crystal & system & functional & result \\
\hline
aqueous [Ca(C2H6O7P2)(H2O)5] & capped trigonal prismatic, singlet, ligand bound by 2 phosphoryl O, protonated at alcohol O and phosphoryl O ×2; ligand, in any protonation state: 1-hydroxyethane-1,1-diphosphonate & ωB97M-V/SMD//B3LYP-D4 with no outer waters & q$_{IAO}$(Ca) 1.75 e; intrinsic atomic orbital charge on the 1-hydroxyethane-1,1-diphosphonate ligand -1.89 e; average H2O ligand charge (IAO) 0.03 e; IAO partial charge of the most positively charged hydrogen atom 0.432 e \\
aqueous [Ca(C4H4O6)(H2O)5] & dodecahedral, singlet, ligand bound by 2 alcohol OH and 1 carboxyl O, protonated at coordinated alcohol O ×2; ligand, in any protonation state: L-tartrate & ωB97M-V/SMD//B3LYP-D4 with no outer waters & q$_{IAO}$(Ca) 1.75 e; intrinsic atomic orbital charge on the L-tartrate ligand -1.83 e; average H2O ligand charge (IAO) 0.02 e; IAO partial charge of the most positively charged hydrogen atom 0.426 e \\